r²SCAN+rVV10 with HSE06 band edges gives a calcium chloride (100) [Pnnm]/beryllium telluride (110) [F-43m] stack a valence band offset E_v(CaCl2) − E_v(BeTe) of -3.73 eV and a conduction band offset E_c(CaCl2) − E_c(BeTe) of 0.93 eV. HSE06 gives an InGaSb2(001) [P-4m2] [zincblende (100)]/HgCdTe2(001) [P-4m2] [zincblende (100)] stack, coincidence cell 2 (remark: not checked against measurements) a valence band offset E_v(InGaSb2) − E_v(HgCdTe2) of 0.34 eV and a conduction band offset E_c(InGaSb2) − E_c(HgCdTe2) of 0.00 eV.